First-principles data

| Compound | Space group | System | measured | Method | Remark | Result |
|---|---|---|---|---|---|---|
| SrIr2 | Fd-3m, #227 | +3% (001) biaxial strain | - | PBE | - | average DOS within approximately ±0.2 eV of the Fermi level 1.075 states/eV per atom |
| AuGa2 | Fm-3m, #225 | under uniaxial strain of +3% in the [001] direction, other dimensions fixed | - | PBE | - | average DOS within approximately ±0.2 eV of the Fermi level 0.339 states/eV per atom; Fermi velocity averaged over the Fermi surface 10.94 10⁵ m/s; strain-induced change in total energy 3.242 meV atom⁻¹; tension-positive uniaxial stress 2.280 GPa |
| WC-type TaC | P-6m2, #187 | - | TaC (B1, Fm-3m): shear modulus = 220 GPa (300 K); TaC (Fm-3m): Young's modulus = 560 GPa | PBEsol | - | average DOS within approximately ±0.2 eV of the Fermi level 0.809 states/eV per atom; Fermi velocity averaged over the Fermi surface 3.758 10⁵ m/s; G_VRH 146.6 GPa; modulus of elasticity (Hill average) 380.2 GPa; single-crystal elastic constant C11 536.3 GPa; single-crystal elastic constant C12 183.9 GPa |
| beta-LiAl | Fd-3m, #227 | - | - | PBEsol | - | average DOS within approximately ±0.2 eV of the Fermi level 0.178 states/eV per atom; Fermi velocity averaged over the Fermi surface 5.497 10⁵ m/s; G_VRH 35.30 GPa; modulus of elasticity (Hill average) 85.70 GPa; single-crystal elastic constant C11 72.56 GPa; single-crystal elastic constant C12 38.58 GPa |
| HfTaCN | P4/mmm, #123 | - | - | PBE | - | average DOS within approximately ±0.2 eV of the Fermi level 0.313 states/eV per atom; Fermi velocity averaged over the Fermi surface 9.099 10⁵ m/s |
| HfZr2C3 | I4/mmm, #139 | lattice parameters set to HfTa2C3 values | - | LDA | - | average DOS within approximately ±0.2 eV of the Fermi level 0.127 states/eV per atom |
| body-centered cubic V | - | - | plasma energy = 5.2 eV | r2SCAN | - | average DOS within approximately ±0.2 eV of the Fermi level 1.663 states/eV per atom; Fermi velocity averaged over the Fermi surface 4.140 10⁵ m/s; isotropically averaged Drude plasma energy 8.227 eV; directionally averaged resistivity–mean free path product 3.512 10⁻¹⁶ Ω m² |
| Nb2Mo3 | R-3m | - | - | r2SCAN | - | average DOS within approximately ±0.2 eV of the Fermi level 0.528 states/eV per atom; G_VRH 88.52 GPa; modulus of elasticity (Hill average) 235.6 GPa; single-crystal elastic constant C11 348.8 GPa; single-crystal elastic constant C12 162.9 GPa; single-crystal elastic constant C13 189.9 GPa |
| TiWCuAl | F-43m | - | - | PBEsol | - | average DOS within approximately ±0.2 eV of the Fermi level 0.877 states/eV per atom; Fermi velocity averaged over the Fermi surface 2.206 10⁵ m/s; G_VRH 42.47 GPa; modulus of elasticity (Hill average) 117.3 GPa; single-crystal elastic constant C11 193.0 GPa; single-crystal elastic constant C12 150.1 GPa |
| VTa2C3 | P-3m1, #164 | lattice parameters set to ZrTa2C3 values | - | rev-vdW-DF2 | - | average DOS within approximately ±0.2 eV of the Fermi level 0.503 states/eV per atom |
| AuCd-type MoIr | - | - | - | PBEsol | doubtful: the average over energy may be far from the value at the Fermi level itself, and can even change the other way | average DOS within approximately ±0.2 eV of the Fermi level 0.668 states/eV per atom |
| ordered Nb0.5Ta0.5N | P-3m1, #164 | - | - | AM05 | - | average DOS within approximately ±0.2 eV of the Fermi level 0.280 states/eV per atom; Fermi velocity averaged over the Fermi surface 4.470 10⁵ m/s |
| Zr3Si | Pm-3m | - | - | revPBE | - | average DOS within approximately ±0.2 eV of the Fermi level 1.016 states/eV per atom; Fermi velocity averaged over the Fermi surface 3.393 10⁵ m/s |
| HfWVC3 | P3m1 | - | - | revPBE | - | average DOS within approximately ±0.2 eV of the Fermi level 0.457 states/eV per atom |
| TiRhAl2 | P-6m2, #187 | - | - | r2SCAN | - | average DOS within approximately ±0.2 eV of the Fermi level 0.741 states/eV per atom; Fermi velocity averaged over the Fermi surface 3.625 10⁵ m/s; G_VRH 77.78 GPa; modulus of elasticity (Hill average) 196.7 GPa; single-crystal elastic constant C11 208.2 GPa; single-crystal elastic constant C12 78.18 GPa |
| AgMo | P4/nmm | - | - | AM05 | - | average DOS within approximately ±0.2 eV of the Fermi level 0.757 states/eV per atom; Fermi velocity averaged over the Fermi surface 4.012 10⁵ m/s |